TlGaO<sub>2</sub> [Ima2], neutral V<sub>Tl</sub>, 32-atom cell, chemical potentials of the pure elements
functional: HSE06
remark: doubtful: it includes the strain energy of another functional's geometry
formation energy E<sub>f</sub>: 1.75 eV

CaCuO<sub>2</sub> [Cmcm], neutral V<sub>Ca</sub>, 32-atom cell, chemical potentials of the pure elements
functional: N12
remark: doubtful: it includes the strain energy of another functional's geometry
formation energy E<sub>f</sub>: 5.86 eV

Y<sub>2</sub>CuAl<sub>7</sub> [P4mm], neutral V<sub>Al</sub> (site 1 of 5), 30-atom cell, chemical potentials of the pure elements
functional: vdW-DF-cx
remark: doubtful: it includes the strain energy of another functional's geometry
formation energy E<sub>f</sub>: 0.61 eV

Cr<sub>2</sub>Pd<sub>9</sub>Sb [P4/mmm], neutral V<sub>Pd</sub> (site 2 of 4), 24-atom cell, chemical potentials of the pure elements
functional: PBEsol
formation energy E<sub>f</sub>: 1.82 eV